Computed values

monoclinic barium antimonide (BaSb3) [C2/m, no. 12]; r2SCAN + spin-orbit coupling (remark: The undoped crystal's own electrons and holes change the coefficient by 10 μV/K or more up to 10²⁰ per cm³ at 300 K, up to 10²⁰ at 600 K and up to 10²¹ at 900 K, and the second set's often at heavier doping and lower temperature too. Those values, of which some even have their sign reversed, hang on the overlap, and on giving electrons and holes the same relaxation time. r2SCAN can close a real gap. HSE06 gives these bands no gap); intrinsic Seebeck coefficient along the direction of highest electrical conductivity at room temperature 4 μV K⁻¹; intrinsic Seebeck coefficient along the direction of highest electrical conductivity at 600 K 5 μV K⁻¹; intrinsic Seebeck coefficient along the direction of highest electrical conductivity at 900 K 1 μV K⁻¹; Seebeck coefficient S of the undoped material at room temperature along the axis of second-highest conductivity 0 μV K⁻¹; Seebeck coefficient S of the undoped material at 600 K along the axis of second-highest conductivity -8 μV K⁻¹; Seebeck coefficient S of the undoped material at 900 K along the axis of second-highest conductivity -21 μV K⁻¹
BaSn2 [P-3m1]; HSE06 + spin-orbit coupling; undoped Seebeck coefficient at room temperature 67 μV K⁻¹; undoped Seebeck coefficient at 600 K 29 μV K⁻¹; undoped Seebeck coefficient at 900 K -1 μV K⁻¹